Q: What does PBEsol ΔSCF on r²SCAN+rVV10 geometries give for a surface Hf atom (bonded to 6 O, and to N of the adsorbate; 1.4 Å below the adsorbate-free surface's top heavy atom) beside intact adsorbed trisilylamine on bare monoclinic HfO2(-111) (coverage 0.76 per nm²) (remark: its lab check passed, but had no case like this; at best metastable, as a reacted form is lower; less sure for a transition metal in a compound)?
A: The core-level Hf 4f7/2 binding-energy shift (relative to the substrate's own line) is 0.00 eV.

Q: What does DFT (PBEsol) give for the band of the bend of OH bonded to Sn (mixed with the Si-O stretch of OH bonded to Si; motion of the slab's own bonds; the higher in wavenumber of 2 such; one mode per cell) at the reacting site before the step Sn-O-H* + HfCl4 → Sn-O-HfCl3* + HCl (earlier: SnCl4 binds at O-H and loses Cl as HCl, then H2O replaces the grafted group's Cl with OH, releasing HCl (three times)) on (101)-oriented alpha-cristobalite SiO<sub>2</sub> with 4.9 Q3 Si-OH surface sites per nm² (1.6 nm² supercell) (remark: such values missed their lab check in r2SCAN+rVV10)?
A: The harmonic wavenumber is 977 cm-1.